Computed values

Crystal; Space group; Method; Modulus of elasticity in shear [GPa]; Young's modulus (Y) [GPa]; Poisson's coefficient ν; Crystallographic density Dx [g cm⁻³]; Hydrostatic bulk modulus [GPa]; Ranganathan–Ostoja-Starzewski anisotropy index
C2H4AgN3S2; P2_1/c; r2SCAN+rVV10; 6.6; 17.8; 0.35; 2.67; 18.3; 6.2
NaBrO2 (sodium bromite); P2_1/c; r2SCAN meta-GGA; 10.6; 27.2; 0.28; 3.31; 19.6; 2.2